DFT results

Calculations on MnFe₄Co [P3m1] with SevenNet-0 (machine-learned potential) yield an E_form of 0.0 eV/atom.
Calculations on ScBiSe [P4/nmm] with DFT (PBEsol) (remark: without LO-TO splitting) yield a highest Γ-point phonon frequency of 238 cm^-1.
With r2SCAN meta-GGA, we obtain for the neutral point defect Nb_Sc in Sc₃NbO [Pm-3m] (40-atom cell, from the pure elements) a formation energy E_f of 0.2 eV.
With r2SCAN+rVV10+SOC, we obtain for the point defect Ta_Nb in NbReS₄ [P-1] (1 in 6) (remark: doubtful: the cells may differ in a second way, such as a distortion that only some of them made, so their differences needn't come from the stated change) an electronic density of states near the Fermi level (within about 0.4 eV) of 0.289 states/eV per atom.
Calculations on a Zr₂ZnSi(010) slab [Amm2] (9.5 Å film) with r2SCAN+D3(BJ) yield an E_surf of 2.5 J m-2.
With r2SCAN meta-GGA, we obtain for a Lu₂TlF₇(100) slab [Cmmm] (6.9 Å film) an E_vac − E_VBM of 8.1 eV.
With HSE06 hybrid DFT, we obtain for the (100) surface of Cs2IrCl4Br2 [I4/mmm] (7.4 Å film) a net magnetization of 0.1 μ_B/atom.
With DFT (PBEsol), we obtain for an Ag₂GeSbS₄(010) slab [Pmn2₁] (12.0 Å film) an E_surf of 0.2 J m-2.
With r2SCAN meta-GGA, we obtain for a Ni₇Zn₃(010) slab [C2/m] (3.6 Å film) (remark: doubtful) an E_surf of 2.0 J m-2.
Calculations on RaCd₂P₂ [I4/mmm] with HSE06 hybrid DFT yield a mean atomic volume of 26 Å³/atom.
Calculations on AuCuIn2Te4 [C2] with CAM-B3LYP yield a calculated energy band gap of 2.8 eV.
With r2SCAN meta-GGA, we obtain for F substituting for O (2-fold site) in Ba5Cr5O14 [P-3m1] (1 in 14) (remark: not the ground state) a net magnetic moment of the simulation cell (spin only) of 13 μB and a maximum local spin moment of 2.534 μB.
Calculations on the (010) surface of Ir3B2 [Fdd2] (6.0 Å film) with BEEF-vdW yield an E_vac − E_F of 5.4 eV.
With HSE06 hybrid DFT, we obtain for a (110) slab of Ir₅CoAl₄ (about 8 Å thick, with Rh for the outermost Co) (remark: doubtful: the cells may be in different spin or electronic states, so their differences needn't come from the stated change) a DOS spin polarization near E_F of 16.76 %.
With vdW-DF, we obtain for a neutral Zn vacancy (site 2 of 4) in Mg4LaZn8 [C2/m] (26-atom cell) an electronic density of states near the Fermi level (within about 0.4 eV) of 0.347 states/eV per atom.
With HSE06 hybrid DFT, we obtain for Cs2AgCoCl6 [P-3m1] a mean atomic volume of 31 Å³/atom.